Task: estimate the AMSET without the carriers' screening of phonons (r2SCAN's bands fitted to HSE06's, with spin-orbit coupling) result for Ag2BeGeO4 in Pc (temperature: 300, bands: hse06, carriers: holes, doping: 19).
Answer: μp at room temperature from AMSET 1 cm² V⁻¹ s⁻¹, AMSET hole mobility along the second-best axis at room temperature 1 cm² V⁻¹ s⁻¹, POP share of the total hole scattering rate at room temperature (pure crystal) 81 %, Fröhlich scattering rate for holes in the pristine material at room temperature 196.2 per ps, hole mobility at p = 10¹⁹ cm⁻³ and 300 K (AMSET) 1 cm² V⁻¹ s⁻¹ and hole conductivity σp from AMSET (10¹⁹ holes/cm³, 300 K) 1 S/cm

Experimentally, Mg2Ge (Fm-3m) has a hole mobility of 110 cm²/(V s) (298 K).
Task: estimate the AMSET without the carriers' screening of phonons (r2SCAN's bands fitted to HSE06's, with spin-orbit coupling) result for antifluorite Mg2Ge in #225.
Answer: μp at room temperature from AMSET 148 cm² V⁻¹ s⁻¹, maximum p-type power factor at room temperature from AMSET 23.3 μW/(cm K²), AMSET-predicted Seebeck coefficient α at nh = 10¹⁹ cm⁻³ and T = 300 K 280 μV K⁻¹, peak p-type ZT at room temperature with an assumed lattice thermal conductivity 0.39, AMSET hole mobility along the second-best axis at room temperature 148 cm² V⁻¹ s⁻¹ and Fröhlich scattering rate for holes in the pristine material at room temperature 26.4 per ps

Q: What does AMSET without the carriers' screening of phonons (r2SCAN's bands fitted to HSE06's, with spin-orbit coupling) give for AgZn2InTe4 in I-42m?
A: The μp at room temperature from AMSET is 103 cm² V⁻¹ s⁻¹, the maximum p-type power factor at room temperature from AMSET is 10.0 μW/(cm K²), the AMSET-predicted Seebeck coefficient α at nh = 10¹⁹ cm⁻³ and T = 300 K is 245 μV K⁻¹, the peak p-type ZT at room temperature with an assumed lattice thermal conductivity is 0.22, the AMSET hole mobility along the second-best axis at room temperature is 111 cm² V⁻¹ s⁻¹ and the Fröhlich scattering rate for holes in the pristine material at room temperature is 35.0 per ps.

Task: estimate the AMSET without the carriers' screening of phonons (r2SCAN's bands fitted to HSE06's, with spin-orbit coupling) result for AgCuZnSiSe4 in #82.
Answer: μp at room temperature from AMSET 71 cm² V⁻¹ s⁻¹, maximum p-type power factor at room temperature from AMSET 8.2 μW/(cm K²), AMSET-predicted Seebeck coefficient α at nh = 10¹⁹ cm⁻³ and T = 300 K 258 μV K⁻¹, peak p-type ZT at room temperature with an assumed lattice thermal conductivity 0.18, AMSET hole mobility along the second-best axis at room temperature 74 cm² V⁻¹ s⁻¹ and Fröhlich scattering rate for holes in the pristine material at room temperature 36.8 per ps

Q: What does AMSET without the carriers' screening of phonons (r2SCAN's bands fitted to HSE06's, with spin-orbit coupling) give for HgCd4Te5 in R3m?
A: The μp at room temperature from AMSET is 70 cm² V⁻¹ s⁻¹, the maximum p-type power factor at room temperature from AMSET is 4.3 μW/(cm K²), the AMSET-predicted Seebeck coefficient α at nh = 10¹⁹ cm⁻³ and T = 300 K is 223 μV K⁻¹, the peak p-type ZT at room temperature with an assumed lattice thermal conductivity is 0.11, the AMSET hole mobility along the second-best axis at room temperature is 99 cm² V⁻¹ s⁻¹ and the Fröhlich scattering rate for holes in the pristine material at room temperature is 56.0 per ps.